Simulation summary

Crystal & Symmetry & System & Theory & Remark & Result \\
\hline
trigonal CdZn$_3$Te$_4$ & P3m1, No. 156 & +2.4% biaxial strain in the (0001) plane, other dimensions held & PBEsol & without LO-TO splitting & top zone-centre optical mode 183 cm-1 \\
rhombohedral Ru$_2$PtNiSi$_8$ & R3m, No. 160 & - & PBE & - & volume per atom 15 A^3/atom \\
Sr3Ru2CoO9 & P-1 & - & PBE+U & - & enthalpy of formation -2.2 eV atom⁻¹ \\
Cd2SeTe & P4/mmm & at 1.5 GPa & PBEsol & - & volume per atom 24 A^3/atom \\
SnGe3Si8 & P3m1 & +2% uniaxial strain along [0001], other dimensions held & PBE & - & total energy per atom referenced to zero strain 4.371 meV atom⁻¹; uniaxial normal stress (compression negative) 3.142 GPa \\
rhombohedral CoAg & R-3m, No. 166 & - & PBEsol & - & volume per atom 14 A^3/atom \\
orthorhombic PbSnSbCl & Amm2, No. 38 & - & TPSS & doubtful: it includes the strain energy of another functional's geometry & enthalpy of formation -0.3 eV atom⁻¹ \\
monoclinic Ag$_3$Cu$_3$Al$_2$ & Pm, No. 6 & - & LDA & - & crystal density 8.608 g/cm^3; mean nearest-neighbour distance 2.572 Å; lattice parameter along the a axis 4.791 Å; cell parameter along the b axis 4.306 Å; cell length c 5.318 Å; lattice angle β of the conventional cell 92.55 ° \\